{"compound": "MgAlGaO4", "space_group": "Cm", "method": "GGA-PBEsol", "average high-frequency dielectric constant": 3.541, "orientationally averaged refractive index in the long-wavelength limit": 1.882}
{"compound": "ordered Sn0.5Si0.25Ge0.25N", "space_group": "Cm, no. 8", "method": "r²SCAN", "average high-frequency dielectric constant": 8.895, "orientationally averaged refractive index in the long-wavelength limit": 2.982}
{"compound": "Yb6O6SeS2", "space_group": "P-31m, no. 162", "method": "GGA-PBEsol", "average high-frequency dielectric constant": 5.333, "strong-absorption onset (α = 10 μm⁻¹) [eV]": 4.322, "power reflection coefficient at 589 nm [%]": 18.21, "refractive index n (λ = 589 nm)": 2.489, "absorption index k at 589 nm": 0.000, "refractive index n (λ = 193 nm)": 3.154}
{"compound": "ordered LiHf0.25Ti0.75RhPb", "space_group": "P-43m, no. 215", "method": "EV93", "remark": "doubtful", "average high-frequency dielectric constant": 21.85, "orientationally averaged refractive index in the long-wavelength limit": 4.674}
{"compound": "ordered Hf0.5Zr0.25Ti0.25O2", "space_group": "Imm2, no. 44", "method": "GGA-PBEsol", "average high-frequency dielectric constant": 5.546, "orientationally averaged refractive index in the long-wavelength limit": 2.355}
{"compound": "AlGa3Si2O10", "space_group": "Cm", "method": "GGA-PBEsol", "average high-frequency dielectric constant": 3.592, "orientationally averaged refractive index in the long-wavelength limit": 1.895}
{"compound": "NaBa3SrTa3O12", "space_group": "R-3m, no. 166", "method": "GGA-PBEsol", "average high-frequency dielectric constant": 4.767, "orientationally averaged refractive index in the long-wavelength limit": 2.183, "signed birefringence (n_ε − n_ω)": 0.003}
{"compound": "KLi7O4", "space_group": "P-43m", "method": "GGA-PBEsol", "average high-frequency dielectric constant": 3.148, "orientationally averaged refractive index in the long-wavelength limit": 1.774, "signed birefringence (n_ε − n_ω)": 0.000}
{"compound": "NaH2I", "space_group": "P21/m, no. 11", "method": "N12", "average high-frequency dielectric constant": 2.628, "orientationally averaged refractive index in the long-wavelength limit": 1.621}
{"compound": "InSbSe", "space_group": "Pm, no. 6", "method": "GAM", "remark": "doubtful", "average high-frequency dielectric constant": 7.952, "orientationally averaged refractive index in the long-wavelength limit": 2.820}
{"compound": "SrCa3Se4", "space_group": "Pm-3m", "method": "GGA-PBEsol", "average high-frequency dielectric constant": 5.742, "orientationally averaged refractive index in the long-wavelength limit": 2.396, "signed birefringence (n_ε − n_ω)": 0.000}
{"compound": "cubic spinel Zn2GeO4", "method": "GGA-PBEsol", "average high-frequency dielectric constant": 4.630, "orientationally averaged refractive index in the long-wavelength limit": 2.152, "signed birefringence (n_ε − n_ω)": 0.000, "measured": "Zn2GeO4 (hexagonal, R-3): refractive index 1.802 (at 589 nm, along c)"}